1. MgY2Ga2 in P4/mbm, (100) surface, 11.0 Å film: GGA-PBEsol γ_surf 1.44 J m-2
2. rubidium hydrogen sulfide in P2₁/m: evGW0@r²SCAN calculated minimum direct band gap 5.881 eV
3. LiLa2FeO6 in R-3, neutral Fe vacancy, 40-atom cell, from the pure elements: GGA-PBEsol (remark: not the ground state) defect formation enthalpy ΔHf 10.63 eV
4. ZrHfBa₄O₈ in Cmmm: AM05 (remark: doubtful: it includes the strain energy of another functional's geometry) mixing enthalpy with respect to I4/mmm Ba₂ZrO₄ and I4/mmm Ba₂HfO₄ -0.112 meV atom⁻¹
5. NbMo₂TiC₄(0 1 0) slab in C2/m, 6.1-Å-thick slab: r2SCAN meta-GGA nearest-neighbor distance averaged over all atoms 2.039 Å, distance between the top and bottom atomic planes of the slab 4.666 Å, minimum distance between any two atoms 1.990 Å
6. CaF2-type nickel disilicide, bismuth-for-nickel substitution (BiNi), 1 of 16 replaced: SOGGA11 N(E) within ~0.4 eV of EF 0.407 states/eV per atom
7. SnInAu₂Ba in I4̄m2: PET-OMat-S (machine-learned potential) ΔHf -0.57 eV/atom
8. Sc₂LuMg₃N₃O₃ in C2/m: GGA-PBEsol (remark: doubtful) static dielectric constant 36.9
9. PdKRb₂F₆ in I4/m, neutral missing rubidium atom (VRb), calculated in a cell of 30 atoms: r²SCAN+rVV10 N(E) within ~0.4 eV of EF 0.336 states/eV per atom
10. clinoenstatite-type magnesium metagermanate, molybdenum-for-germanium substitution (MoGe), 1 of 8 replaced: GGA-PBEsol (remark: doubtful: two programs disagree under PBEsol) highest spin magnetic moment among all atomic sites 0.922 Bohr magnetons
11. Al₃InP₃Sb in R3m, neutral missing aluminum atom (VAl) (next to 1 P and 3 Sb), calculated in a cell of 32 atoms: GGA-PBEsol (remark: doubtful) net spin magnetisation per cell 0.276 Bohr magnetons, highest spin magnetic moment among all atomic sites 0.046 Bohr magnetons
12. SrBaCdPbTe4 in P-1: OFR2 calculated VBM–CBM gap 0.52 eV
13. InCuAgHf(1 1 0) slab in F4̄3m, 9.2-Å-thick slab: GGA-PBEsol (remark: doubtful) N(E) within ~0.2 eV of EF 0.513 states/eV per atom
14. Hf6CuZn5 in C2/m, Au substituting for Zn (site 1 of 3), 1 in 10: HISS N(E) within ~0.4 eV of EF 0.436 states/eV per atom
15. GaZn₂AgO₄ in I4̄2m: SevenNet-0 (machine-learned potential) polycrystalline shear modulus in the Voigt-Reuss-Hill approximation 28.30 GPa, Young's modulus (Voigt–Reuss–Hill average) 78.59 GPa, c11 149.6 GPa, c12 114.8 GPa, c13 105.4 GPa, c33 123.5 GPa
16. RhLiNa₂H₆ in P3̄m1, calcium-for-sodium substitution (CaNa), 1 of 6 replaced: HSE06 hybrid DFT calculated widest gap in the density of states around EF 3.717 eV, calculated E_gap (HOMO-LUMO) 0.000 eV